Simulation summary

Formula, Space group, Case, Functional, Remark, Result
tetragonal AlCd2O4, "I4/mmm, tetragonal", -, r2SCAN-L, -, electronic density of states near the Fermi level (within about 0.2 eV) 0.940 states/eV per atom
orthorhombic In4AuAgYb2, "Amm2, orthorhombic", uniaxial strain ε = -3% along [010], rMS-RPBEl, doubtful, electronic density of states near the Fermi level (within about 0.2 eV) 0.318 states/eV per atom
hexagonal Cu2ZrSi, "P63/mmc, hexagonal", -, OFR2, -, electronic density of states near the Fermi level (within about 0.2 eV) 0.155 states/eV per atom
tetragonal MoSiC2, "P-4m2, tetragonal", -, AM05, -, electronic density of states near the Fermi level (within about 0.2 eV) 0.664 states/eV per atom; Fermi velocity averaged over the Fermi surface 3.973 10⁵ m/s
tetragonal CeTeF, "P4/nmm, tetragonal", -, vdW-DF2, -, electronic density of states near the Fermi level (within about 0.2 eV) 1.854 states/eV per atom; spin polarisation near the Fermi level 100 %; largest atomic spin magnetic moment 1.005 μ_B
tetragonal ordered EuS0.5Te0.5, "P4/mmm, tetragonal", -, DFT-r2SCAN, "doubtful: the average over energy may be far from the value at the Fermi level itself, and can even change the other way", electronic density of states near the Fermi level (within about 0.2 eV) 1.699 states/eV per atom
orthorhombic ordered Ba0.5Sr0.5Al2Ge2, "Cmmm, orthorhombic", +3% shear deformation between [100] and [001], DFT-PBEsol, -, electronic density of states near the Fermi level (within about 0.2 eV) 0.212 states/eV per atom; shear stress component 0.637 GPa
orthorhombic MoW2Ge2Si4, "Fmm2, orthorhombic", +4.5% shear deformation between [001] and [100], BLYP, -, electronic density of states near the Fermi level (within about 0.2 eV) 0.154 states/eV per atom
tetragonal ordered Hf0.4Ti0.6N, "I4/mmm, tetragonal", -, DFT-r2SCAN, -, electronic density of states near the Fermi level (within about 0.2 eV) 0.382 states/eV per atom
orthorhombic Co2FeHf2, "Immm, orthorhombic", -, DFT-PBEsol, -, electronic density of states near the Fermi level (within about 0.2 eV) 1.024 states/eV per atom; spin polarisation near the Fermi level -17.77 %; largest atomic spin magnetic moment 1.986 μ_B
rhombohedral Ga4AlNSb4, "R3m, rhombohedral", -, DFT-r2SCAN, -, electronic density of states near the Fermi level (within about 0.2 eV) 0.097 states/eV per atom
hexagonal AlHf5, "P-62m, hexagonal", -, DFT-HSE06, -, electronic density of states near the Fermi level (within about 0.2 eV) 0.451 states/eV per atom
tetragonal Au2KPO4, "I-42m, tetragonal", -, DFT-r2SCAN, -, electronic density of states near the Fermi level (within about 0.2 eV) 0.062 states/eV per atom
W2GeSn3, Cm, -, revTPSS, -, electronic density of states near the Fermi level (within about 0.2 eV) 0.277 states/eV per atom
Sr2Pd3CuBi4, P-4m2, -2.4% uniaxial strain along [100], DFT-r2SCAN, -, "electronic density of states near the Fermi level (within about 0.2 eV) 0.432 states/eV per atom; uniaxial stress (+ tensile, − compressive) -0.851 GPa"
Ba4Ga3Pb, Pmm2, on the lattice of Ba4Ga3Ge, DFT-PBEsol, -, electronic density of states near the Fermi level (within about 0.2 eV) 1.067 states/eV per atom